r2SCAN + spin-orbit coupling gives Y3Rh9Sn3Si2 (P-62m) (remark: The undoped crystal's own electrons and holes change the coefficient by 10 μV/K or more up to 10²¹ per cm³ at 300 K, up to 10²¹ at 600 K and up to 10²¹ at 900 K, and the second set's often at heavier doping and lower temperature too. Those values, of which some even have their sign reversed, hang on the overlap, and on giving electrons and holes the same relaxation time. HSE06 gives these bands no gap) a undoped Seebeck coefficient with scattering by density of states (300 K) of 18 μV/K.

r2SCAN + spin-orbit coupling predicts that cubic Ba2PbUO6 (barium lead uranium oxide) (Fm-3m, #225) (remark: The undoped crystal's own electrons and holes change the coefficient by 10 μV/K or more up to 10¹⁹ per cm³ at 600 K and up to 10²⁰ at 900 K, and the second set's often at heavier doping and lower temperature too. Those values, of which some even have their sign reversed, hang on the gap, and on giving electrons and holes the same relaxation time. r2SCAN usually makes a gap too narrow. HSE06 gives these bands a gap of 2.46 eV; The electrons are so heavy that they may hop rather than move in bands, which the calculation assumes) has a undoped Seebeck coefficient with scattering by density of states (600 K) of 1004 μV/K and a undoped Seebeck coefficient with scattering by density of states (900 K) of 736 μV/K.